Calculated properties

Within r2SCAN meta-GGA, a free-standing 2.92 nm thick (110) film of W [Im-3m] (13 atomic layers, 300 K, current along [1-1-1], by projection on atomic spheres) is found to have a share of the ballistic conductance (layer 7 from the top) of 6.5 %. Within r2SCAN meta-GGA, an O atom (neighbours Zn at 2.01 Å (which has 4 O), In at 2.17 Å (6 O), In at 2.18 Å (5 O), In at 2.32 Å (6 O); 2.54 Å from the defect) at interstitial H (charge 0; as H on metal; nearest metals Zn at 1.7 Å, In at 2.3 Å, Zn at 2.4 Å, Zn at 2.6 Å and In at 3.2 Å) in amorphous oxide of In and Zn in the atomic ratio 2:1 (remark: a learned potential made the glass; the structure isn't a minimum in HSE06; this form is never the stable one in HSE06) is found to have an isotropic ¹⁷O hyperfine coupling of -27.4 MHz, a principal ¹⁷O hyperfine value (smallest in size) of -4.5 MHz, a principal ¹⁷O hyperfine value (middle in size) of -4.7 MHz and a principal ¹⁷O hyperfine value (largest in size) of -72.9 MHz. Within r2SCAN + a Boltzmann size-effect model, face-centered cubic gold ((111)-oriented single crystal, current in the (111) plane at 90° to [10$\bar{1}$], completely diffuse boundary scattering at the surfaces) (remark: not checked against measurements) is found to have a square-wire resistivity at 295 K (5 nm wide) of 19.7 μΩ cm, a square-wire resistivity at 295 K (10 nm wide) of 11.3 μΩ cm and a square-wire resistivity at 295 K (20 nm wide) of 6.98 μΩ cm. An Ar-on-Al substitution (Ar$_{Al}$) in cubic scandium trialuminide (Al$_3$Sc) [Pm$\bar{3}$m] was studied in RPBE + defect scattering theory (remark: not checked against measurements), where its residual resistivity in the dilute limit equals 24.4 μΩ cm per at.%. An N atom (in C6H18HfN3; bonded to 2 C and Hf, and to Zn of the surface; one of 2 alike) of the adsorbed product of the step Hf(NMe2)4 → Hf(NMe2)3* + NMe2* on pristine (10$\bar{1}$0)-oriented slab of wurtzite-phase ZnO (θ = 0.75 nm⁻²) was studied in r2SCAN+rVV10 (remark: the product may have lower forms), where its bond length N-C equals 1.47 Å, its bond length N-Hf equals 2.23 Å, its bond length N-Zn (to the surface) equals 2.03 Å and its height above the adsorbate-free surface's top heavy atom equals 2.0 Å. Within rev-vdW-DF2, Mo-site Mn paired with a neighbouring Te vacancy in free-standing ML 2H-MoTe$_2$ (remark: its spin or shape changed in this method; such values missed their lab check) is found to have a transition level above valence band (-1/-2) of 1.46 eV, a transition level below conduction band (-1/-2) of -0.35 eV and a transition level relative to the vacuum level (-1/-2) of -3.62 eV. the reactant complex (RC) for the ligand-exchange reaction MoO$_2$F$_2$ + Al(C$_2$H$_5$)$_3$ → MoO$_2$(C$_2$H$_5$)F + Al(C$_2$H$_5$)$_2$F in the gas phase (2S+1 = 1) was studied in ωB97X-D3(BJ), where its Mo-F distance (bond that the reaction breaks) equals 1.84 Å, its Mo-F Mayer bond order (bond that the reaction breaks) equals 0.88, its Al-C distance (bond that the reaction breaks) equals 2.08 Å, its Al-C Mayer bond order (bond that the reaction breaks) equals 0.60, its Mo-C distance (bond that the reaction forms) equals 2.58 Å and its Mo-C Mayer bond order (bond that the reaction forms) equals 0.44. a regular Hf-O bond near the interface of monoclinic HfO2(001) on amorphous SiO2 (0.3 Å into the monoclinic HfO2 from interface 1, total charge 0, reaction: Hf-O + NH3 → Hf-NH2 + H-O) was studied in HISS (remark: one path at one site in one model; not checked against measurements), where its energy of the initial state relative to the neutral site alone and NH3 in the gas equals -0.87 eV, its energy of the transition state relative to the neutral site alone and NH3 in the gas equals 1.50 eV and its energy of the final state relative to the neutral site alone and NH3 in the gas equals 0.62 eV. HNMe2 adsorbed on β-Si3N4(0001) with 6.0 NH2 and 6.0 NH per nm² (not dissociated, surface concentration 0.67E14 cm-2) was studied in HSE06-D3//r2SCAN+rVV10 (remark: not checked against measurements), where its adsorption energy (negative if bound) equals -0.41 eV. Within r2SCAN with half a core hole, an O atom (neighbours In at 2.09 Å (which has 4 O), In at 2.15 Å (5 O), In at 2.21 Å (5 O), In at 2.44 Å (6 O); 1.77 Å from the defect) at an O vacancy (charge +2; the missing O was bonded to 4 In; nearest metals In at 1.7 Å, In at 2.1 Å, In at 2.3 Å, In at 2.5 Å and Zn at 3.2 Å) in a-InGaZnO (In:Ga:Zn = 5:1:6) (spectral broadening 1 eV, measured ZnO peak used as the energy calibration standard) (remark: not checked against measurements; a learned potential made the glass; includes a lasting rearrangement of the glass) is found to have a peak cross-section of the O K-edge absorption (1st of 4 peaks) of 1.31 Mb, a peak cross-section of the O K-edge absorption (2nd of 4 peaks) of 0.68 Mb, a peak cross-section of the O K-edge absorption (3rd of 4 peaks) of 0.64 Mb and a peak cross-section of the O K-edge absorption (4th of 4 peaks) of 0.53 Mb. Within binary-encounter-Bethe (BEB) theory on Hartree-Fock orbitals with an ωB97M-V threshold, gaseous AsH(SiH3) (name: hydrido(silyl)arsenic) (remark: not checked against measurements) is found to have a peak total electron-impact ionization cross section of 9.06 Å² and an electron energy at the peak of the ionization cross section of 56 eV. An O atom (bonded to 1 In, 1 Ga and 1 Zn at 1.83 to 2.17 Å) in amorphous InGaZnO$_4$ (a-InGaZnO$_4$) (no defects, quench #1) was studied in r2SCAN meta-GGA (remark: such values missed their lab check; a learned potential made the glass), where its quadrupole coupling C_Q of ¹⁷O equals 5.58 MHz and its field-gradient asymmetry η equals 0.34. the gas-phase dissociative electron attachment e⁻ + PMe2(NCO) → PMe(NCO)⁻ + CH3 was studied in CCSD(T)//ωB97X-D3(BJ) (remark: not checked against measurements), where its thermochemical threshold energy at 0 K equals 1.77 eV. polar orthorhombic (Pca21) ZrO2 with Gd on 12.5% of the cation sites and Ta on 12.5% of the cation sites (stress-free, one quasi-random Zr24Gd4Ta4O64 cell) was studied in r2SCAN+rVV10, where its mean Bader charge of Gd equals 2.21 e, its mean Bader charge of Zr equals 2.69 e, its mean Bader charge of Ta equals 3.03 e and its mean Bader charge of O equals -1.33 e. Within DD-RSH-CAM, a Ca-on-Ge substitution (Ca$_{Ge}$) in zinc-blende GeSi is found to have a distance from the Ca atom to its nearest neighbour, Si (charge 0) of 2.75 Å, a displacement of the Ca atom from the lattice site (charge 0) of 1.24 Å, a distance from the Ca atom to its nearest neighbour, Si (charge -1) of 2.75 Å, a displacement of the Ca atom from the lattice site (charge -1) of 1.19 Å, a distance from the Ca atom to its nearest neighbour, Si (charge -2) of 2.76 Å and a displacement of the Ca atom from the lattice site (charge -2) of 1.16 Å. the aqueous cleavage of the Si-N bond of SiF3-N(SiH3)2 (a cluster model of silicon nitride) by HF with acetic acid (3 further explicit waters, etchant at 1 mol/L, its parts already together, associative path) was studied in ωB97M-V/C-PCM//B3LYP-D4 (remark: this method missed its lab check; the change with temperature is unreliable; ωB97M-V's Si-N barriers are far below those from measured etch rates), where its log10 of the Eyring rate per bond in s⁻¹ (80 °C, 1 mol/L of preassociated etchant) equals 5.4. Se_Ge at the ESF on the (111) plane in cubic germanium (Ge) [Fd$\bar{3}$m] (q = 0, with respect to the same defect in the bulk) was studied in r2SCAN (VASP) (remark: not checked against measurements; the reference site may not be converged), where its site energy (1.2 Å from the fault's middle, in cubic stacking) equals -0.170 eV, its site energy (2.0 Å from the fault's middle, in hexagonal stacking) equals -0.141 eV, its site energy (4.5 Å from the fault's middle, in hexagonal stacking) equals -0.124 eV, its site energy (5.3 Å from the fault's middle, in cubic stacking) equals -0.168 eV and its site energy (8.6 Å from the fault's middle, in cubic stacking) equals -0.044 eV. Within rev-vdW-DF2, an ordered monolayer of the silanetriol C8H20O3Si (O-H* + R-Si(OH)3 → O-Si(OH)2R* + H2O, R = octyl) on silanol-terminated alpha-quartz SiO$_2$(0001) (9.7 OH nm⁻², all geminal) (4.87 molecules/nm², 1 per cell) (remark: the silanes aren't cross-linked) is found to have a number of gauche bonds in the tails of 0 per cell, a mean number of bonds to the surface of 1 per molecule and a bond length from the molecule's Si to the surface's O of 1.67 Å. tetragonal HfO$_2$:Ti (P42/nmc, Ti at 6.25% of cations) (Hf$_{30}$Ti$_2$O$_{64}$ SQS supercell, one configuration, matched to the polar phase's (001) plane at -2% biaxial strain, own lowest-energy orientation) was studied in DFT (PBEsol) (remark: not checked against measurements; the tetragonal cell is distorted, and is tetragonal only on average), where its shortest edge of the pseudocubic cell equals 4.899 Å, its middle edge of the pseudocubic cell equals 5.114 Å and its longest edge of the pseudocubic cell equals 5.235 Å. Tricarbonyl(2,3-dimethylbutadiene)ruthenium adsorbed on amorphous MoO3 with 4.1 OH per nm² (a model of molybdenum's native oxide) (1.46 nm² cell) was studied in rev-vdW-DF2//r2SCAN+rVV10 (remark: not checked against measurements; an electron probably moves on adsorption; one patch of a glass that a learned potential made), where its molecular adsorption energy (negative if bound) equals -0.79 eV. an adsorbed antimony cluster of 4 atoms on single-layer MoS$_2$ (adsorbed without reacting with the surface) was studied in DFT (PBEsol) (remark: the same calculation in r2SCAN+rVV10 missed its lab check), where its energy of the heaped or upright form less the flat-lying form equals -1.87 eV. Within r2SCAN with semicore states, an O atom (bonded to 3 Zn at 1.86 to 1.90 Å) in amorphous oxide of Ga and Zn in the atomic ratio 1:5 (no defects, quench #2) (remark: such values missed their lab check; a learned potential made the glass) is found to have a quadrupole coupling C_Q of ¹⁷O of 4.32 MHz. Within optB88-vdW//rev-vdW-DF2, cyclo[C(CH$_2$CH$_3$)(O)CHCHCHCH]_ad → CH$_3$CH$_2$C(O)CHCHCHCH_ad on the (0001) surface of Ru (remark: not checked against measurements) is found to have a reaction energy (each species adsorbed separately) of -0.51 eV. the reaction 5/6 NbSi2(s) + Nb(CH3)3Cl2(g) → 11/6 NbC(s) + 7/6 SiC(s) + 1/2 SiCl4(g) + 9/2 H2(g) was studied in r2SCAN+rVV10//rev-vdW-DF2 (remark: this method missed its lab check, putting depositions too far uphill), where its electronic reaction energy equals -1.01 eV, its reaction free energy with each gas at 1 bar (200 °C) equals -3.64 eV, its reaction free energy with each gas at 1 bar (300 °C) equals -4.01 eV and its reaction free energy with each gas at 1 bar (400 °C) equals -4.39 eV. N_O in amorphous In-Ga-Zn-O (In:Ga:Zn = 4:1:1) (on a threefold-coordinated O site with In neighbors at 2.08, 2.12 and 2.13 Å in the pristine host) was studied in r2SCAN meta-GGA (remark: a learned potential made the glass; not checked against measurements, and a related check on crystals missed; a single hole may be bound too weakly; one site in one model), where its transition level below conduction band (+1/0) equals 0.51 eV and its transition level above valence band (+1/0) equals 0.53 eV. Within rev-vdW-DF2 on r2SCAN+rVV10 geometries, single Ca atom on free-standing ML 1H-MoS$_2$ with one empty S column (remark: not checked against measurements) is found to have a barrier to pass through the sheet from where it lands of 5.79 eV. the aqueous cleavage of the Al-O bond of Al(OH)2(H2O)-OSi(OH)3 (a cluster model of a silicate of Al) by NH2OH (by its O) (3 further explicit waters, etchant at 1 mol/L, a path on which the metal first binds the new group) was studied in ωB97M-V/SMD//B3LYP-D4 (remark: this method missed its lab check; the metal has fewer neighbors than in many solids, so may react far more easily than its film; the metal may hold too few waters; ωB97M-V's barriers on metals are below measured ones; forms with a further bridge, which can be much lower, were left out), where its Gibbs energy barrier at 25 °C (largest rise from the reactants or any minimum reached first) equals 55.9 kJ/mol and its log10 of the Eyring rate per bond in s⁻¹ (25 °C, 1 mol/L of etchant) equals 3.0. the perovskite compound BaSnO$_3$ (coherent (111) film at 0% biaxial strain, one R$\bar{3}$c domain, pseudocubic axes a, b, c from shortest to longest, 0 K, strain held constant) was studied in DFT (PBEsol) (remark: not checked against measurements; its symmetry isn't settled; the gap is narrow, which makes responses unsure), where its mean static permittivity equals 21.4, its static permittivity normal to the film equals 22.2, its static permittivity along a equals 21.4, its static permittivity along b equals 21.4 and its static permittivity along c equals 21.4. gaseous NEt2 (name: diethylaminyl radical) was studied in r2SCAN-D4//ωB97X-D3(BJ) (remark: this method's mean absolute error is over its lab check's limit), where its adiabatic electron affinity equals 0.60 eV. Within r2SCAN+rVV10 + SOC, substitutional defect In_S in an unsupported 2H-WS$_2$ sheet one monolayer thick (remark: such values missed their lab check) is found to have a transition level above valence band (+1/0) of 0.41 eV, a transition level below conduction band (+1/0) of 1.30 eV, a transition level relative to the vacuum level (+1/0) of -5.31 eV, a transition level above valence band (0/-1) of 1.50 eV, a transition level below conduction band (0/-1) of 0.21 eV and a transition level relative to the vacuum level (0/-1) of -4.22 eV. A C-on-O substitution (C$_{O}$) in argutite (germanium dioxide) was studied in r2SCAN meta-GGA, where its distance from the C atom to its nearest neighbour, Ge (charge 0) equals 1.95 Å and its displacement of the C atom from the lattice site (charge 0) equals 0.04 Å. SiC(ads) → C(ads) + Si(ads) over Al-terminated Al$_3$Ti (110) was studied in optB88-vdW//rev-vdW-DF2 (remark: the same calculation in rev-vdW-DF2 missed its lab check), where its activation barrier from the adsorbed reactant equals 1.00 eV.